Computed values

cubic Mg<sub>3</sub>OSn in Pm-3m, no. 221, using the Mg<sub>3</sub>GeO cell parameters by MACE-MPA-0 (machine-learned potential) → min. optical phonon freq. at Γ (imag. as negative) 164.2 1/cm
orthorhombic AuBa<sub>2</sub>Pt in Amm2, no. 38 by PBEsol → ΔH<sub>f</sub> -0.69 eV/atom
Cu2HgCl3I in P1 by GFN1-xTB (tight binding) → volume per atom 27.4 Å³/atom
tetragonal Br<sub>2</sub>Cl<sub>4</sub>Rb<sub>2</sub>Zr in I4/mmm, no. 139 by GAM → volume per atom 32.6 Å³/atom
SrSc2S4 in I422 by HSE06 → electron effective mass m* 0.82 m₀
tetragonal SnSr<sub>4</sub>Te<sub>5</sub> in I4/mmm, no. 139 by r²SCAN → lattice constant a 4.697 Å, unit-cell parameter c 33.32 Å, theoretical density 5.002 g cm⁻³, mean nearest-neighbor separation 3.295 Å, d<sub>min</sub>(Sn–first shell) 3.260 Å, maximum first-shell Sn–neighbour separation r<sub>max</sub> 3.321 Å
tetragonal AgCdCu in I4mm, no. 107 by r²SCAN → volume per atom 16.2 Å³/atom
Ca2HfZrP4 in P2/m by HSE06 → ΔH<sub>f</sub> -1.41 eV/atom
hexagonal Au<sub>2</sub>SbTe in P-6m2, no. 187, using the Cu<sub>2</sub>SbTe cell parameters by r²SCAN → mean density of states in a window of roughly ±0.2 eV centred on E<sub>F</sub> 0.326 states/eV per atom, direction-averaged Drude plasma frequency 7.955 eV, in-plane Drude plasma frequency 7.660 eV, c-axis unscreened plasma energy 8.515 eV, directionally averaged resistivity–mean free path product 9.831 10⁻¹⁶ Ω m², ρ<sub>0λ</sub> within the basal plane 10.46 10⁻¹⁶ Ω m²
MgY2SiO6 in I4/m by PBEsol → ΔH<sub>f</sub> -3.22 eV/atom
tetragonal Cl<sub>5</sub>Cs<sub>2</sub>In in I4mm, no. 107 by AM05 → electron effective mass m* 0.69 m₀
Cu4Hg2SiGeS8 in Pm by vdW-DF3-opt2 (remark: doubtful: the gap is so narrow that the bands may be inverted) → hole effective mass (harmonic mean over directions) 0.227 m₀
tetragonal InNi<sub>2</sub>Pt<sub>3</sub> in P4/mmm, no. 123 by HSE06 (remark: doubtful) → isotropic shear modulus μ (Hill approximation) 55.57 GPa, Hill-averaged Young's modulus 151.5 GPa, elastic modulus C<sub>11</sub> 325.8 GPa, elastic modulus C<sub>12</sub> 90.70 GPa, elastic modulus C<sub>13</sub> 144.0 GPa, elastic modulus C<sub>33</sub> 247.8 GPa
HfZr2TiO8 in P-42m, +1% biaxial strain in the (100) plane, other dimensions held by PBEsol (remark: without LO-TO splitting) → top zone-centre optical mode 715 1/cm
monoclinic Al<sub>2</sub>InNSb<sub>2</sub> in Cm, no. 8, using the InGa<sub>2</sub>NSb<sub>2</sub> cell parameters by PET-OMat-S (machine-learned potential) → min. optical phonon freq. at Γ (imag. as negative) 60.84 1/cm
trigonal Al<sub>2</sub>AsIn<sub>2</sub>Sb<sub>3</sub> in P3m1, no. 156 by r²SCAN → ΔH<sub>f</sub> -0.28 eV/atom